- hexagonal Hf3 In3 Rh2 (No. 189), Fe at the Rh position, sublattice concentration 1/6: AM05 electronic DOS in a window of about ±0.4 eV centered on the Fermi energy 0.495 states/eV per atom
- tetragonal Al3 Ru2 (No. 139), Bi at the Al position (next to 6 Al and 8 Ru), sublattice concentration 1/15: WC electronic DOS in a window of about ±0.4 eV centered on the Fermi energy 0.253 states/eV per atom